Calculations on C2H5FeN2O3S (C2/c) with r²SCAN+rVV10 yield a CBM effective mass of 22.00 m₀.
Calculations on Ag$_3$TcBr$_7$ (Cm, monoclinic) with r²SCAN+rVV10 yield a CBM effective mass of 7.50 m₀.